Simulation summary

Compound & Symmetry & Theory & Excess of the least direct gap over the band gap by DD-r2SCANH [eV] \\
\hline
Bi3TlO4Br4 & Amm2 & DD-r²SCANH with spin-orbit coupling & 0.26 \\
Sn2Rb2O3 & I2_13 & DD-r²SCANH with spin-orbit coupling & 0.01 \\